LDA run on Ca3Zn2Ga (space group P4/mmm), -0.5% biaxial strain in the (100) plane finished: N(E) within ~0.2 eV of EF = 0.543 states/eV per atom
HSE06 run on GaAl3N2Bi2 (space group Cmm2), on the lattice of GaAl3N2Sb2 finished: N(E) within ~0.2 eV of EF = 0.199 states/eV per atom
HSE06 run on Ta4Ga2CN (space group P-3m1), on the lattice of Ta4Al2CN (remark: doubtful: the k-mesh, or the interpolation on it, may be too coarse) finished: N(E) within ~0.2 eV of EF = 0.234 states/eV per atom
PBEsol run on Rb2InBi (space group Cmcm), on the lattice of Rb2AuBi finished: N(E) within ~0.2 eV of EF = 0.961 states/eV per atom
PBEsol run on CdHfZn4 (space group P6/mmm) finished: N(E) within ~0.2 eV of EF = 0.297 states/eV per atom, Voigt–Reuss–Hill shear modulus = 41.26 GPa, E_VRH = 108.0 GPa, elastic tensor component C11 = 194.0 GPa, elastic tensor component C12 = 57.00 GPa, elastic tensor component C13 = 48.52 GPa
r2SCAN run on WRu2Zn (space group Fm-3m) finished: N(E) within ~0.2 eV of EF = 0.119 states/eV per atom, free-carrier plasma energy averaged over all directions = 2.453 eV, orientationally averaged ρλ figure of merit = 44.38 10⁻¹⁶ Ω m²
r2SCAN+SOC run on Ag4Cu (space group I4/mmm) finished: N(E) within ~0.2 eV of EF = 0.263 states/eV per atom
HSE06 run on YZrIr2Al (space group I-4m2), +1.2% uniaxial strain along [001] finished: N(E) within ~0.2 eV of EF = 0.564 states/eV per atom, E_strained − E_unstrained = 1.294 meV atom⁻¹, σ (uniaxial, tension positive) = 1.705 GPa
r2SCAN run on W2SiGe (space group Cmmm) finished: N(E) within ~0.2 eV of EF = 0.618 states/eV per atom, ⟨vF⟩ = 6.927 10⁵ m/s
PBEsol run on VW2 (space group I4/mmm) finished: N(E) within ~0.2 eV of EF = 0.440 states/eV per atom, ⟨vF⟩ = 7.017 10⁵ m/s
optB88-vdW run on MoO2I2 (space group C2/c), at 6 GPa finished: N(E) within ~0.2 eV of EF = 0.151 states/eV per atom
LDA run on Y2Ni3P4 (space group P-4m2) finished: N(E) within ~0.2 eV of EF = 0.304 states/eV per atom
v2-sregTM run on α-SnO (space group P4/nmm), -2% uniaxial strain along [110] finished: N(E) within ~0.2 eV of EF = 0.051 states/eV per atom
PBEsol run on Ga3AlN3P (space group P3m1) finished: N(E) within ~0.2 eV of EF = 0.059 states/eV per atom, Voigt–Reuss–Hill shear modulus = 79.16 GPa, E_VRH = 201.2 GPa, elastic tensor component C11 = 257.8 GPa, elastic tensor component C12 = 92.40 GPa, elastic tensor component C13 = 79.64 GPa
AM05 run on GaAlNAs (space group R3m), +2.4% shear strain between [0001] and [11-20] finished: N(E) within ~0.2 eV of EF = 0.159 states/eV per atom, ⟨vF⟩ = 5.165 10⁵ m/s
r2SCAN+SOC run on Heusler MnRh2Al finished: N(E) within ~0.2 eV of EF = 0.578 states/eV per atom, maximum atom-resolved spin moment = 3.803 μ_B, magnitude of the largest atomic orbital magnetic moment = 0.015 μ_B
PBEsol run on TaMoSi2 (space group Pmm2) finished: N(E) within ~0.2 eV of EF = 0.548 states/eV per atom, ⟨vF⟩ = 4.770 10⁵ m/s, Voigt–Reuss–Hill shear modulus = 49.99 GPa, E_VRH = 138.5 GPa, free-carrier plasma energy averaged over all directions = 5.178 eV, orientationally averaged ρλ figure of merit = 10.26 10⁻¹⁶ Ω m²
rSCAN run on TiW2N3 (space group Cm) finished: N(E) within ~0.2 eV of EF = 0.314 states/eV per atom
LDA run on Sn2S2SeTe (space group P3m1), -1% uniaxial strain along [1-100] finished: N(E) within ~0.2 eV of EF = 0.236 states/eV per atom
r2SCAN+rVV10 run on ScRhGe (space group P-62m), on the lattice of ScCuGe finished: N(E) within ~0.2 eV of EF = 0.364 states/eV per atom
LDA run on CaMgAg4 (space group F-43m) finished: N(E) within ~0.2 eV of EF = 0.533 states/eV per atom
MGGAC run on FrAgF5 (space group C2/m), +1% biaxial strain in the (010) plane finished: N(E) within ~0.2 eV of EF = 0.077 states/eV per atom
HSE06 run on W3V (space group Fm-3m) finished: N(E) within ~0.2 eV of EF = 0.315 states/eV per atom, ⟨vF⟩ = 8.499 10⁵ m/s
LDA run on La2InSi (space group Amm2) finished: N(E) within ~0.2 eV of EF = 1.050 states/eV per atom, ⟨vF⟩ = 2.204 10⁵ m/s
PBEsol run on Ti2PtAl3 (space group R-3m) finished: N(E) within ~0.2 eV of EF = 0.948 states/eV per atom, Voigt–Reuss–Hill shear modulus = 95.72 GPa, E_VRH = 236.2 GPa, elastic tensor component C11 = 260.1 GPa, elastic tensor component C12 = 70.30 GPa, elastic tensor component C13 = 92.42 GPa
PBEsol run on NdInOSe2 (space group P4/nmm), at 3 GPa finished: N(E) within ~0.2 eV of EF = 1.264 states/eV per atom, DOS spin polarization near EF = 92.15 %, maximum atom-resolved spin moment = 2.800 μ_B
HISS run on VPd2Pt (space group P4/mmm), -2.4% biaxial strain in the (100) plane, other dimensions held finished: N(E) within ~0.2 eV of EF = 0.374 states/eV per atom, DOS spin polarization near EF = 12.37 %, maximum atom-resolved spin moment = 1.847 μ_B, E_strained − E_unstrained = 25.09 meV atom⁻¹, mean in-plane stress σ∥ (positive = tensile) = -11.98 GPa
PBEsol+D3(BJ) run on CuAg (space group I4_1/amd) finished: N(E) within ~0.2 eV of EF = 0.287 states/eV per atom, ⟨vF⟩ = 11.38 10⁵ m/s
LDA run on 1T-VTe2 (space group P-3m1), -1.5% biaxial strain in the (0001) plane finished: N(E) within ~0.2 eV of EF = 0.859 states/eV per atom, ⟨vF⟩ = 2.719 10⁵ m/s, DOS spin polarization near EF = -0.88 %, maximum atom-resolved spin moment = 0.478 μ_B
WC run on epsilon-Ti2N, +0.75% uniaxial strain along [110] finished: N(E) within ~0.2 eV of EF = 0.494 states/eV per atom
PBEsol run on W2AlC (space group P6_3/mmc) finished: N(E) within ~0.2 eV of EF = 0.618 states/eV per atom
r2SCAN run on Ta2VN3 (space group Cm), on the lattice of Ta2NbN3 finished: N(E) within ~0.2 eV of EF = 0.063 states/eV per atom